Calculated properties

LaCuO₃ (Pbcm, No. 57), for T = 300 K / DFT (r2SCAN) / a-axis lattice thermal conductivity: 8.4 W/m-K / κ_lat (b axis): 7.5 W/m-K / κ_lat (c axis): 12 W/m-K
LaSi₃N₅ (P2₁2₁2₁, No. 19) / DFT (r2SCAN) / F_vib(50 K): 100 meV/atom / F_vib(100 K): 99 meV/atom / F_vib(200 K): 93 meV/atom / F_vib(298 K): 82 meV/atom / F_vib(600 K): 20 meV/atom / F_vib(1000 K): -114 meV/atom
Li₂AgSn₂ (I4₁/amd, No. 141) / r²SCAN+SOC (remark: The undoped crystal's own electrons and holes change the coefficient by 10 μV/K or more up to 10²¹ per cm³ at 300 K, up to 10²¹ at 600 K and up to 10²¹ at 900 K, and the second set's often at heavier doping and lower temperature too. Those values hang on the overlap, and on giving electrons and holes the same relaxation time. r2SCAN can close a real gap) / ratio of electrical conductivity to relaxation time at 300 K without doping: 380 ×10¹⁸ per Ω m s / ratio of electrical conductivity to relaxation time at 600 K without doping: 380 ×10¹⁸ per Ω m s / ratio of electrical conductivity to relaxation time at 900 K without doping: 380 ×10¹⁸ per Ω m s
9R-BaMnO3 (R-3m), at 600 K / r²SCAN+U / frequency at 50% cumulative lattice thermal conductivity: 61 1/cm / frequency at 90% cumulative lattice thermal conductivity: 353 1/cm
Rb₂PtC₂ (P3̄m1, No. 164), for T = 600 K / DFT (r2SCAN) / cubic-to-harmonic force ratio in percent at classical thermal displacements: 25 / % of heat-carrying phonon scattering from 4ph processes: 30 / tunnelling contribution as a percentage of thermal conductivity: 7
Sm(OH)₂Cl (Pnma, No. 62) / DFT (r2SCAN) / constant-volume specific heat capacity at 298 K: 0.460 kJ/(kg K)
YCu₄In (F4̄3m, No. 216), holes in the valence band / r²SCAN+SOC (remark: The undoped crystal's own electrons and holes change the coefficient by 10 μV/K or more up to 10²⁰ per cm³ at 300 K, up to 10²¹ at 600 K and up to 10²¹ at 900 K, and the second set's often at heavier doping and lower temperature too. Those values hang on the overlap, and on giving electrons and holes the same relaxation time. r2SCAN can close a real gap. HSE06 gives these bands no gap) / maximum PF/τ at 300 K: 20 ×10¹⁰ W/(m K² s) / maximum PF/τ at 600 K: 75 ×10¹⁰ W/(m K² s) / maximum PF/τ at 900 K: 110 ×10¹⁰ W/(m K² s)
Sc₂TiVO₆ (R3, No. 146) / r²SCAN+U / rms atomic displacement of scandium per Cartesian direction at 298 K: 0.065 Å / rms atomic displacement of titanium per Cartesian direction at 298 K: 0.061 Å / rms atomic displacement of vanadium per Cartesian direction at 298 K: 0.060 Å / rms atomic displacement of oxygen per Cartesian direction at 298 K: 0.071 Å
RuBr3 (P63/mcm) / r²SCAN+rVV10 / average on-site force constant of Ru: 229 N/m / average on-site force constant of Br: 103 N/m
KIO3 (R3) / DFT (r2SCAN) (remark: has imaginary modes) / ε_inf: 3.26 / real part of the refractive index: 1.81 / birefringence δ: 0.120 / sub-bandgap reflectance: 0.083 / α_e: 9.13 Å³ per formula unit / maximum polar-mode LO frequency ω_LO: 815 1/cm [experiment: KIO3 (triclinic, P1): refractive index 1.828 (single crystal, at 500 nm, middle principal value)]
Ba₃(BO₃)P (P6₃/mmc, No. 194) / DFT (r2SCAN) / average on-site force constant of Ba: 81 N/m / average on-site force constant of B: 579 N/m / average on-site force constant of P: 52 N/m / average on-site force constant of O: 266 N/m
wurtzite CdO / DFT (r2SCAN) / Cd-projected ⟨ω_ph⟩: 120 1/cm / O-projected ⟨ω_ph⟩: 387 1/cm